At the GGA-PBEsol level, Sr2OIBr (Ima2, no. 46) (-1.5% biaxial strain parallel to (100)) (remark: without LO-TO splitting) shows a maximum zone-center phonon frequency (no LO-TO splitting) of 459 cm-1. According to r²SCAN+D3(BJ), PtNO2F6 (Cmmm, no. 65) (remark: without LO-TO splitting) has a maximum zone-center phonon frequency (no LO-TO splitting) of 2446 cm-1. According to HSE06 hybrid DFT, Ag2Ga2S3Te (C2) (-1.5% biaxial strain in the (010) plane) (remark: without LO-TO splitting) has a maximum zone-center phonon frequency (no LO-TO splitting) of 354 cm-1. According to DFT-LDA, SiBr2Cl (C2/m) (remark: without LO-TO splitting) has a maximum zone-center phonon frequency (no LO-TO splitting) of 591 cm-1. At the PET-OMat-S (machine-learned potential) level, the Y-Fe-Ru-Ni compound Y4FeRuNi2 (I4/mmm, no. 139) (remark: without LO-TO splitting) shows a maximum zone-center phonon frequency (no LO-TO splitting) of 191 cm-1. At the HSE12s level, MgAuCuGa (F-43m) (remark: without LO-TO splitting) shows a maximum zone-center phonon frequency (no LO-TO splitting) of 252 cm-1. According to PET-MAD-S 1.6 (machine-learned potential), Pb5CdSe6 (lead cadmium selenide) (C2/m, no. 12) (remark: without LO-TO splitting) has a maximum zone-center phonon frequency (no LO-TO splitting) of 147 cm-1. According to HSE06 hybrid DFT, the Zn-Al compound Zn3Al (C2/m, no. 12) (remark: without LO-TO splitting) has a maximum zone-center phonon frequency (no LO-TO splitting) of 271 cm-1. At the HISS level, IrGe (iridium germanide) (P213, no. 198) (remark: without LO-TO splitting) shows a maximum zone-center phonon frequency (no LO-TO splitting) of 234 cm-1. According to GGA-PBEsol, the Nb-Rh-Al compound NbRh2Al (P4/mmm, no. 123) (remark: without LO-TO splitting) has a maximum zone-center phonon frequency (no LO-TO splitting) of 339 cm-1. According to r²SCAN+D3(BJ), NbSe2Br2 (C2/m, no. 12) (remark: without LO-TO splitting) has a maximum zone-center phonon frequency (no LO-TO splitting) of 348 cm-1. According to GGA-PBEsol, the Y-Pd-Pt-Bi compound Y4Pd3PtBi4 (P-43m, no. 215) (remark: without LO-TO splitting) has a maximum zone-center phonon frequency (no LO-TO splitting) of 176 cm-1. At the MACE-MPA-0 (machine-learned potential) level, Ag2BiGaTe4 (silver bismuth gallium telluride) (I-4, no. 82) (remark: without LO-TO splitting) shows a maximum zone-center phonon frequency (no LO-TO splitting) of 152 cm-1. At the GGA-PBEsol level, the Ba-Mg-Ag compound BaMgAg (P4/nmm, no. 129) (remark: without LO-TO splitting) shows a maximum zone-center phonon frequency (no LO-TO splitting) of 210 cm-1. According to GGA-PBEsol, Rb4SSe (P4/mmm) (-1% biaxial strain in the (001) plane) (remark: without LO-TO splitting) has a maximum zone-center phonon frequency (no LO-TO splitting) of 161 cm-1. At the PET-MAD-S 1.6 (machine-learned potential) level, Al4GaN2As3 (R3m, no. 160) (+0.75% biaxial strain parallel to (0001)) (remark: without LO-TO splitting) shows a maximum zone-center phonon frequency (no LO-TO splitting) of 733 cm-1. At the SevenNet-0 (machine-learned potential) level, TaRh2B4 (tantalum rhodium boride) (Immm, no. 71) (remark: doubtful: it relaxed to a cell whose proportions differ from the given one's by over 8%; without LO-TO splitting) shows a maximum zone-center phonon frequency (no LO-TO splitting) of 628 cm-1. According to GGA-PBEsol, ordered InP0.2Sb0.8 (R3m, no. 160) (+3% biaxial strain parallel to (0001)) (remark: without LO-TO splitting) has a maximum zone-center phonon frequency (no LO-TO splitting) of 283 cm-1. At the r2SCAN meta-GGA level, Rb2AcLaSe4 (rubidium actinium lanthanum selenide) (P2/m, no. 10) (remark: without LO-TO splitting) shows a maximum zone-center phonon frequency (no LO-TO splitting) of 154 cm-1. At the GGA-PBEsol level, Pb4Cd2Se5Te (P-3m1) (+1.5% biaxial strain in the (0001) plane, other dimensions held) (remark: without LO-TO splitting) shows a maximum zone-center phonon frequency (no LO-TO splitting) of 145 cm-1. According to HSE06 hybrid DFT, the Sr-Na-La-Ir compound Sr2NaLaIr (P4/mmm, no. 123) (remark: without LO-TO splitting) has a maximum zone-center phonon frequency (no LO-TO splitting) of 139 cm-1. At the r2SCAN meta-GGA level, A15 IrMo3 (remark: without LO-TO splitting) shows a maximum zone-center phonon frequency (no LO-TO splitting) of 270 cm-1. According to PET-OMAD-S (machine-learned potential), CaAgAs (calcium silver arsenide) (I4/mmm, no. 139) (in the unit cell of CaLiAs) (remark: without LO-TO splitting) has a maximum zone-center phonon frequency (no LO-TO splitting) of 204 cm-1. According to HISS, the Nb-Au compound NbAu4 (I4/m, no. 87) (remark: without LO-TO splitting) has a maximum zone-center phonon frequency (no LO-TO splitting) of 169 cm-1.